Calculations on cubic NaAc₂FeS₆ (Fm3̄m, cubic) with BEEF-vdW yield an E_f of -1.22 eV atom⁻¹.
With SCAN+rVV10, we obtain for W2AuAl (I4/mmm) an E_f of 0.06 eV atom⁻¹.
With SevenNet-l3i5 (machine-learned potential), we obtain for hexagonal Sc₃RuIr₂Ga₃ (P6̄2m, hexagonal) an E_f of -0.81 eV atom⁻¹.
With MACE-MPA-0 (machine-learned potential), we obtain for EuZnGa2 (Cmcm) an E_f of -0.43 eV atom⁻¹.